DFT results

TiZr4C5 (No. 166), neutral Ti-on-Zr antisite (site 1 of 2), 30 atoms per supercell, pure elements as reference
functional: LDA
remark: doubtful: it includes the strain energy of another functional's geometry
formation energy E_f: 0.7 eV

n = 2 Ruddlesden–Popper Ti2Sr3O7, Mg-for-Ti substitution, 1-in-8 replacement
functional: r²SCAN
net μ_spin per cell: 2 μB
maximum local spin moment: 0.363 μB

CeAu4Zn2 (I4/mmm), (100) surface, 6.9 Å film
functional: mBEEF
electronic DOS in a window of about ±0.2 eV centered on the Fermi energy: 0.617 states/eV per atom
degree of spin polarisation around E_F: 43.09 %
maximum local spin moment: 1.047 μB

Hf2SSe3, two-dimensional (2D) nanosheet
functional: r²SCAN
ionization potential (IP): 6.0 eV

LaCrCl5F (I4mm)
functional: PBEsol+DMFT
long-time d-shell moment in the paramagnet (maximum over sites): 3.006 μB
largest unscreened (instantaneous) d-shell local moment: 3.153 μB

SnW4S10 (No. 8)
functional: r2SCAN+rVV10
remark: doubtful: it includes the strain energy of another functional's geometry
E_form: -0.8 eV per atom

Ag2CuInSe4 (I-42m), (100) surface, 3.6 Å film
functional: HSE06
computed bandgap: 0.8 eV

NiCdF4, (010) slab, thickness ≈ 10 Å, indexed as {110} in the underlying tetragonal cell
functional: HSE06
electron affinity χ: 4.5 eV

WMo3Te8 (No. 6)
functional: r2SCAN+SOC
remark: doubtful: it includes the strain energy of another functional's geometry
excess enthalpy over a mechanical mixture of P21/m MoTe2 and P21/m WTe2: -0.461 meV/atom

CuBaAs(100) slab (No. 109), film thickness 8.8 Å
functional: PBEsol
electron work function: 2.7 eV

Zn4Au2Mg3(010) slab (No. 12), film thickness 8.5 Å
functional: HSE06
remark: doubtful: it includes the strain energy of another functional's geometry
surface energy γ: 1.0 J/m²

In2AgAu6, (100) slab, thickness ≈ 9 Å, Sn substituted for the outermost In
functional: PBEsol
electron work function: 4.5 eV

Cd11Eu (No. 141), neutral interstitial Cd, supercell size: 24 atoms
functional: r²SCAN
electronic DOS in a window of about ±0.4 eV centered on the Fermi energy: 0.500 states/eV per atom
degree of spin polarisation around E_F: 45.32 %
net μ_spin per cell: 14.18 μB
maximum local spin moment: 6.552 μB

AlGa8Pd6 (No. 148)
functional: r²SCAN
electronic DOS in a window of about ±0.4 eV centered on the Fermi energy: 0.234 states/eV per atom

W5MoNb (No. 8)
functional: optB88-vdW
remark: doubtful: it includes the strain energy of another functional's geometry
excess enthalpy over a mechanical mixture of R-3m NbMo6 and R-3m NbW6: -3.730 meV/atom

Ni4Pt3Co (No. 123)
functional: v2-sregTM
electronic DOS in a window of about ±0.4 eV centered on the Fermi energy: 1.204 states/eV per atom
degree of spin polarisation around E_F: -53.74 %
maximum local spin moment: 1.903 μB